Simulation summary

| formula | space group | case | theory | remark | result |
|---|---|---|---|---|---|
| Ta12RhAuSb2 | Pmm2 | -0.8% biaxial strain in the (001) plane | hybrid DFT (HSE06) | - | calculated band gap 0.0 eV |
| Fe4CoNi15 | P4/mmm | -3% uniaxial strain along [110], other dimensions held | DFT-PBEsol | - | D(E) averaged from about 0.4 eV below to about 0.4 eV above E_F 0.974 states/eV per atom; degree of spin polarisation around E_F -63.01 %; largest local spin magnetic moment μ_spin 2.826 Bohr magnetons; elastic strain energy 12.99 meV atom⁻¹; uniaxial stress (tension positive) -14.04 GPa |
| CrOF2 | P4/mmm | - | DFT (LDA) | not the ground state | elastic modulus C12 14.63 GPa; elastic modulus C13 30.11 GPa; elastic modulus C33 590.7 GPa; elastic modulus C44 52.77 GPa; largest local spin magnetic moment μ_spin 1.786 Bohr magnetons; Poisson's ratio ν_H in the Hill approximation 0.275 |
| Hf2TiW3C2 | P3m1 | +1.5% biaxial strain in the (0001) plane | PET-OMat-S (machine-learned potential) | - | elastic strain energy 7.273 meV atom⁻¹; mean biaxial stress (tension positive) 5.047 GPa |
| Al6GaP4As3 | R3m | +0.8% biaxial strain in the (0001) plane | DFT-PBEsol | - | atomic volume 22 Å^3/atom |
| Ni3Fe | I4/mmm | on the lattice of Ni3Al | DFT (r2SCAN) | - | Fermi velocity averaged over the Fermi surface 2.800 10⁵ m/s; degree of spin polarisation around E_F -68.58 %; G_VRH 89.74 GPa; polycrystalline Young's modulus (Hill) 233.4 GPa; elastic modulus C11 275.2 GPa; elastic modulus C12 123.0 GPa |
| ordered PbS0.2Se0.8 | C2/m | - | PET-MAD-S 1.6 (machine-learned potential) | without LO-TO splitting | ω_max(Γ) 177 cm^-1 |
| C2N2Te2 | P212121 | at 1 GPa | HSE06+D3 | - | electron effective mass 1.56 mₑ |
| MoRu2Ni | P4/mmm | - | DFT (r2SCAN) | - | θ_D from elastic constants 516.4 K |
| α-Mg2C3 | - | -2% biaxial strain in the (001) plane | DFT-PBEsol | - | calculated band gap 1.8 eV |
| Sr3In2O4Te2 | R-3m | at 1.5 GPa | HSE12 | - | D(E) averaged from about 0.4 eV below to about 0.4 eV above E_F 0.213 states/eV per atom |
| CaAs | P-62m | -1% uniaxial strain along [0001] | mBEEF | - | calculated minimum direct energy gap 1.433 eV |
| ordered Sn0.5Ge1.5Pb3 | I-4m2 | +3% biaxial strain in the (001) plane | DFT (r2SCAN) | - | atomic volume 36 Å^3/atom |
| delafossite LaCuO2 | - | +1.6% biaxial strain in the (10-10) plane | r2SCAN+D4 | - | elastic strain energy 5.420 meV atom⁻¹; mean biaxial stress (tension positive) 2.979 GPa |
| MgHg3Se4 | R3m | - | PBEsol+SOC | - | calculated band gap 0.0 eV |
| ZrNbMo2Si2 | Pmn21 | - | MS0 | - | D(E) averaged from about 0.4 eV below to about 0.4 eV above E_F 0.557 states/eV per atom |
| AgBi2S3Cl | P21/m | +2% biaxial strain in the (001) plane | DFT-PBEsol | doubtful | m_h* (harmonic average over directions) 0.416 mₑ |
| VSi2 | Pnma | - | DFT (r2SCAN) | - | D(E) averaged from about 0.4 eV below to about 0.4 eV above E_F 0.587 states/eV per atom |
| Mg4Pt2PdCu | R-3m | - | hybrid DFT (HSE06) | - | ΔE_f -0.8 eV atom⁻¹ |
| Mo3S4Se2 | Cm | - | GFN1-xTB (tight binding) | doubtful: it relaxed to a cell whose proportions differ from the given one's by over 8% | atomic volume 18 Å^3/atom |
| ordered Ta1.5Nb0.5O5 | Cm | -1.6% biaxial strain in the (001) plane | hybrid DFT (HSE06) | - | calculated minimum direct energy gap 3.949 eV; elastic strain energy 11.66 meV atom⁻¹; mean biaxial stress (tension positive) -7.479 GPa |
| Tl2HfBr5I | I4mm | - | M11 | - | calculated minimum direct energy gap 8.679 eV; 50th-percentile optical transition energy 12.50 eV |
| Ti4InSiC2 | P-6m2 | - | hybrid DFT (HSE06) | - | lowest zone-centre optic mode frequency (negative when imaginary) 85.17 cm^-1 |
| V4Fe2NiPtSn4 | I-4 | - | TASK | - | calculated band gap 0.6 eV |
| Au2GaSn2 | Cmc21 | -2.4% uniaxial strain along [010] | DFT (r2SCAN) | - | D(E) averaged from about 0.2 eV below to about 0.2 eV above E_F 0.247 states/eV per atom; elastic strain energy 2.963 meV atom⁻¹; uniaxial stress (tension positive) -1.627 GPa |
| In | Pm-3n | - | hybrid DFT (HSE06) | - | D(E) averaged from about 0.2 eV below to about 0.2 eV above E_F 0.432 states/eV per atom |
| Ag2CuIn2 | C2/m | +3% biaxial strain in the (010) plane | OFR2 | - | D(E) averaged from about 0.2 eV below to about 0.2 eV above E_F 0.316 states/eV per atom |
| AgS2TaO7 | Cmcm | -1.6% biaxial strain in the (100) plane | r2SCAN+D3(BJ) | - | atomic volume 13 Å^3/atom |
| Pd3TaTeSe7 | Pm | +1.2% uniaxial strain along [001] | HSE06+D3(BJ) | - | calculated band gap 0.0 eV |
| CdIrLi2 | I4/mmm | - | AM05 | doubtful | D(E) averaged from about 0.2 eV below to about 0.2 eV above E_F 0.389 states/eV per atom; Fermi velocity averaged over the Fermi surface 5.608 10⁵ m/s |
| MgVS2 | C2/m | - | DFT (r2SCAN) | - | atomic volume 17 Å^3/atom |
| Sc2Co3Al | P63/mmc | on the lattice of Sc2Co3In | WC | - | D(E) averaged from about 0.4 eV below to about 0.4 eV above E_F 1.187 states/eV per atom; degree of spin polarisation around E_F -45.14 %; largest local spin magnetic moment μ_spin 1.164 Bohr magnetons |